Computed values

BaGa<sub>3</sub>Al (I4mm)
functional: N12
density of electronic states g(E) within roughly 0.2 eV on either side of the Fermi level: 0.296 states/eV per atom

V4Ni2P3, (010) film, about 10 Å thick ({10-10} on the underlying hexagonal axes), with Nb for the outermost V
functional: PBEsol
density of electronic states g(E) within roughly 0.2 eV on either side of the Fermi level: 0.783 states/eV per atom

(100) YMnFeSi<sub>2</sub> surface (I-4m2), thickness t = 7.7 Å
functional: r2SCAN
density of electronic states g(E) within roughly 0.2 eV on either side of the Fermi level: 0.504 states/eV per atom
electron spin polarization in an energy window around E<sub>F</sub>: -3.00 %
highest spin magnetic moment among all atomic sites: 3.447 Bohr magnetons

ScHfNi, (001) film, about 8 Å thick (on the ordered crystal's own axes), with Si for the outermost Sc
functional: r2SCAN
remark: doubtful: the average over energy may be far from the value at the Fermi level itself, and can even change the other way
density of electronic states g(E) within roughly 0.2 eV on either side of the Fermi level: 0.740 states/eV per atom

(110) VNiGe surface (Pnma), thickness t = 7.7 Å
functional: r2SCAN
density of electronic states g(E) within roughly 0.2 eV on either side of the Fermi level: 0.875 states/eV per atom

(110) NbW<sub>3</sub>Mo<sub>2</sub> surface (Imma), thickness t = 6.1 Å
functional: HSE06
density of electronic states g(E) within roughly 0.2 eV on either side of the Fermi level: 0.646 states/eV per atom

(010) HfPt<sub>3</sub>Pd<sub>4</sub> surface (Immm), thickness t = 9.9 Å
functional: PBEsol
density of electronic states g(E) within roughly 0.2 eV on either side of the Fermi level: 0.860 states/eV per atom

RhPd, thin film exposing the (11-20) face, slab thickness of about 10 Å
functional: AM05
density of electronic states g(E) within roughly 0.2 eV on either side of the Fermi level: 1.807 states/eV per atom

NbRu<sub>4</sub>CuAl<sub>4</sub> (Amm2)
functional: BEEF-vdW
density of electronic states g(E) within roughly 0.2 eV on either side of the Fermi level: 0.368 states/eV per atom

InSn<sub>3</sub>, thin film exposing the (0001) face, approximately 11 Å thick, with Pb on the outermost In sites
functional: PBEsol
remark: doubtful
density of electronic states g(E) within roughly 0.2 eV on either side of the Fermi level: 0.645 states/eV per atom

(100) PtPd<sub>6</sub>Ag<sub>2</sub> surface (C2/m), thickness t = 16.6 Å
functional: r2SCAN
density of electronic states g(E) within roughly 0.2 eV on either side of the Fermi level: 1.341 states/eV per atom

(001) UAsS surface (P4/nmm), thickness t = 7.9 Å
functional: HISS
density of electronic states g(E) within roughly 0.2 eV on either side of the Fermi level: 0.214 states/eV per atom
electron spin polarization in an energy window around E<sub>F</sub>: 33.93 %
highest spin magnetic moment among all atomic sites: 2.557 Bohr magnetons

hcp Sn (P63/mmc), (11-20) surface, 10.1 Å film
functional: HSE06
remark: doubtful
density of electronic states g(E) within roughly 0.2 eV on either side of the Fermi level: 0.507 states/eV per atom

(100) BaZnIn<sub>3</sub> surface (I4mm), thickness t = 7.1 Å
functional: r2SCAN
remark: doubtful
density of electronic states g(E) within roughly 0.2 eV on either side of the Fermi level: 0.645 states/eV per atom

(11-20) KZrTe<sub>2</sub> surface (R3m), thickness t = 8.1 Å
functional: PBEsol
density of electronic states g(E) within roughly 0.2 eV on either side of the Fermi level: 0.577 states/eV per atom

Y2Pt6Al, (001) film, about 12 Å thick (on the ordered crystal's own axes), with Au for the outermost Pt
functional: AM05
remark: doubtful
density of electronic states g(E) within roughly 0.2 eV on either side of the Fermi level: 0.507 states/eV per atom